Calculated properties

r2SCAN on HSE06 geometries run on Si2N2O (Cmc21), P on Si's site, charge -2, spin 1/2, about C1 symmetry, nucleus: Si with 1 O at 1.62 Å and 3 N at 1.72 to 1.74 Å, 2.74 Å from the atom with the most spin (remark: this charge is never the stable one) finished: Voronoi spin population of the atom = 0.006 electrons